Simulation summary

2H-WTe2, nanosheet, layer count 2
functional: PBE0@PBE
conduction band minimum below the vacuum level: 3.05 eV

YVO4 (I41/amd), Al substituting for V, 1 in 6
functional: r²SCAN+rVV10
substitution energy: 4.87 eV

NiTi (P21/m)
functional: r²SCAN
DOS within ~0.2 eV of EF: 0.502 states/eV per atom
mean magnitude of the group velocity on the Fermi surface: 2.706 10⁵ m/s

Co3Ag2Al (C2/m), (100) surface, 12.2 Å film
functional: SOGGA
net spin moment: 0.78 Bohr magnetons per atom

In2 Pd1 Zr1 (P4/mmm), (110) face, d_slab = 9.1 Å
functional: r²SCAN+D3(BJ)
vacuum work function: 4.18 eV

LaRhNiSnSb (P4/nmm), (100) surface, 6.6 Å film
functional: r²SCAN
surface energy σ: 1.17 J/m²

SrCr2As2 (I4/mmm), neutral Cr vacancy, 25-atom cell, from the pure elements
functional: HSE
remark: not the ground state; doubtful: it includes the strain energy of another functional's geometry
formation energy: -0.34 eV

Ca2SCl2 (R-3m), sheet, 2 layers
functional: HSE06+D3
conduction band minimum below the vacuum level: 2.88 eV

Al4 Mn1 Pt2 (R-3m), (0001) face, d_slab = 13.5 Å
functional: r²SCAN
remark: doubtful
surface energy σ: 1.58 J/m²

MgZn4Se4Te (Cm), (010) surface, 6.1 Å film
functional: HISS
ionization potential (IP): 6.49 eV

K2 S4 Sb1 Y1 (P2/m)
functional: HSE
calculated largest energy gap near the Fermi level: 2.212 eV
calculated E_LUMO − E_HOMO: 2.212 eV

B4 Y1 Zr1 (P6/mmm), (11-20) face, d_slab = 9.6 Å
functional: r²SCAN
vacuum work function: 3.34 eV

O6 Pb2 Ru1 Ta1 (R-3), (11-20) face, d_slab = 11.3 Å
functional: HSE
ionization potential (IP): 5.36 eV

CaNi4O8 (R-3m), P substituting for O (site 2 of 2), 12.5% P
functional: r²SCAN
a-axis length: 5.742 angstrom
average distance from the dopant site to its 3 nearest neighbors: 2.187 angstrom
ΔV/V (per-atom volumes): 1.366 %

Ta3NbMo2 (P4/mmm), (110) surface, 6.8 Å film
functional: r²SCAN+SOC
remark: doubtful
DOS within ~0.2 eV of EF: 0.990 states/eV per atom

Li2S (P63/mmc), (11-20) surface, 5.8 Å film
functional: HSE06@PBE
calculated E_gap: 3.95 eV